{"compound": "SrZr2N3", "space_group": "P-3m1", "method": "PBEsol", "magnetization M [μB per atom]": 0.00}
{"compound": "SrCu16Be7SnSi7Te32", "space_group": "Cmm2", "method": "HSEsol", "magnetization M [μB per atom]": 0.00}
{"compound": "rock-salt scandium(III) nitride", "space_group": "Fm-3m", "method": "r²SCAN+rVV10", "magnetization M [μB per atom]": 0.00}
{"compound": "LiMg2Zn3", "space_group": "P63/mmc", "method": "r²SCAN", "magnetization M [μB per atom]": 0.00}
{"compound": "Na4Bi3TaO12", "space_group": "R-3", "method": "r²SCAN", "magnetization M [μB per atom]": 0.00}
{"compound": "Ca2Sc8Pt9", "space_group": "P4/mmm", "method": "r²SCAN", "magnetization M [μB per atom]": 0.00}
{"compound": "CaY4AgAlBi", "space_group": "Ima2", "method": "r²SCAN", "magnetization M [μB per atom]": 0.00}
{"compound": "Rh4Ga3Sn", "space_group": "P4/mmm", "method": "PBEsol", "magnetization M [μB per atom]": 0.00}
{"compound": "Ni8C", "space_group": "C2/m", "method": "PBEsol", "remark": "the magnetic order is undecided", "magnetization M [μB per atom]": 0.36}
{"compound": "Ag47SbS24", "space_group": "Amm2", "method": "r²SCANh", "magnetization M [μB per atom]": 0.00}
{"compound": "CsSc3O5", "space_group": "Pmmm", "method": "r²SCAN", "magnetization M [μB per atom]": 0.00}
{"compound": "NiW5Mo2S14", "space_group": "P1", "method": "r²SCAN+rVV10", "magnetization M [μB per atom]": 0.00}
{"compound": "Cu4Si5O12", "space_group": "I-4", "method": "r²SCAN", "magnetization M [μB per atom]": 0.00}
{"compound": "Y5CuTe4", "space_group": "I4/m", "method": "r²SCAN+rVV10", "magnetization M [μB per atom]": 0.00}
{"compound": "Hf4Mn7Bi4", "space_group": "P-3m1", "method": "r²SCAN", "magnetization M [μB per atom]": 0.00}
{"compound": "ZnAlSbTe", "space_group": "P2221", "method": "r²SCAN+rVV10", "magnetization M [μB per atom]": 0.00}
{"compound": "ordered CdTe0.125S1.875", "space_group": "R3", "method": "r²SCAN+rVV10", "magnetization M [μB per atom]": 0.00}
{"compound": "Mo6Ru3PtN2", "space_group": "P-6m2", "method": "r²SCAN", "magnetization M [μB per atom]": 0.00}
{"compound": "CuMg14BS16", "space_group": "Cm", "method": "r²SCANh", "magnetization M [μB per atom]": 0.00}
{"compound": "Nd2CuGa3", "space_group": "P6/mmm", "method": "r²SCAN", "remark": "4f moments left out", "magnetization M [μB per atom]": 0.00}
{"compound": "Cs2HgSnS4", "space_group": "C2/m", "method": "r²SCAN+rVV10", "magnetization M [μB per atom]": 0.00}
{"compound": "KZn6S6Cl", "space_group": "Pmn21", "method": "r²SCAN+rVV10", "magnetization M [μB per atom]": 0.00}
{"compound": "cubic barium zirconium oxide", "space_group": "Pm-3m", "method": "r²SCAN", "magnetization M [μB per atom]": 0.00}
{"compound": "RhBi2", "space_group": "P31m", "method": "r²SCAN+rVV10", "magnetization M [μB per atom]": 0.00}
{"compound": "Mg2NiN2", "space_group": "R-3m", "method": "r²SCAN+rVV10", "remark": "the magnetic order is undecided", "magnetization M [μB per atom]": 0.00}
{"compound": "Co7Pt3", "space_group": "C2/m", "method": "r²SCAN", "magnetization M [μB per atom]": 1.50}
{"compound": "Tl4Ba3V2O8TeBr2", "space_group": "P-3m1", "method": "r²SCAN", "magnetization M [μB per atom]": 0.00}
{"compound": "La2SbS", "space_group": "R-3m", "method": "r²SCAN+rVV10", "magnetization M [μB per atom]": 0.00}
{"compound": "Li7BiSe2", "space_group": "I4/mmm", "method": "r²SCAN", "magnetization M [μB per atom]": 0.00}
{"compound": "α-aluminum(III) oxide", "space_group": "R-3c", "method": "r²SCAN+U", "magnetization M [μB per atom]": 0.00}
{"compound": "Zr3ON3", "space_group": "I-43m", "method": "r²SCAN", "magnetization M [μB per atom]": 0.00}
{"compound": "BeGa2Se4", "space_group": "Pmn21", "method": "r²SCAN+rVV10", "magnetization M [μB per atom]": 0.00}